[HSE06-D3(BJ)//r2SCAN+rVV10] bare Si(100) with asymmetric dimers in a p(2×2) arrangement, reaction Hf(NEtMe)4 → Hf(NEtMe)3* + NEtMe* (dissociative adsorption), slab model with a 1.18 nm² lateral cell (remark: not checked against measurements): reactant adsorption energy (negative if bound) = -4.40 eV, best-site reaction energy, separated reactants to product (best of the sites found) = -4.44 eV